DFT results

formula; space group; case; method; remark; result
V5Al; Cmmm; (100) surface, 8.6 Å film; HSE06; -; workfunction 5.1 eV
Pt₂Al₃; #164; molybdenum-for-platinum substitution, 1 in 18; HSE06; doubtful: it includes the strain energy of another functional's geometry; energy of substitution 4.4 eV
WC-type MoN; #187; -; PBEsol+DMFT; -; "largest long-lived d-shell local moment in the paramagnetic state 0.080 μB; largest unscreened (instantaneous) d-shell local moment 1.698 μB; quasiparticle mass enhancement 1/Z 1.113"
CaHgSn; -; (101̄0)-cut slab, about 8 Å thick; PBEsol; -; workfunction 4.2 eV
Rb₄MoS₄; #215; neutral sulfur vacancy, 36-atom cell, from the pure elements; PBEsol; -; ΔE_f 3.1 eV
Ni3Sn2Sb; Cmcm; (110) surface, 11.8 Å film; HSE06; doubtful: it includes the strain energy of another functional's geometry; specific surface energy 1.3 J m⁻²
YRhInGa₄; #123; -; HSE06; -; D(E) averaged from about 0.4 eV below to about 0.4 eV above E_F 0.238 states/eV per atom
TaCuZn₂; #65; -; r²SCAN+rVV10; -; mean atomic volume 14 Å³/atom
Fe₄IrCoGe₂; #115; arsenic-for-germanium substitution, 1 in 8; r²SCAN; -; energy of substitution 0.5 eV
Ca₄PtAu; #15; -; WC; doubtful: it includes the strain energy of another functional's geometry; E_form -0.7 eV per atom
LaZr₂Ir₂; #139; -; PET-OMAD-S (machine-learned potential); -; "Voigt–Reuss–Hill shear modulus 29.70 GPa; modulus of elasticity (Hill average) 82.84 GPa; elastic stiffness coefficient c11 195.7 GPa; elastic stiffness coefficient c12 106.9 GPa; elastic stiffness coefficient c13 96.04 GPa; elastic stiffness coefficient c33 189.7 GPa"
Y₅Rh₂Ag; #69; copper-for-silver substitution, 1 in 4; r²SCAN; -; D(E) averaged from about 0.4 eV below to about 0.4 eV above E_F 0.845 states/eV per atom
Ti₆In₂O; #164; (101̄0) facet, 10.2 Å film; HSE06; -; workfunction 4.2 eV
Rh₂Pt; #62; (100) facet, 8.1 Å film; HSE12s; -; calculated band gap E_g 0.0 eV
ordered HfPdCuIn₀.₅Ga₀.₅; #115; neutral gallium vacancy, 32-atom cell; r²SCAN; -; D(E) averaged from about 0.4 eV below to about 0.4 eV above E_F 0.402 states/eV per atom
ordered Si₀.₅Sn₀.₃₇₅Ge₀.₁₂₅; #215; neutral hydrogen interstitial, 32-atom cell, from the pure elements; r²SCAN; -; ΔE_f 1.4 eV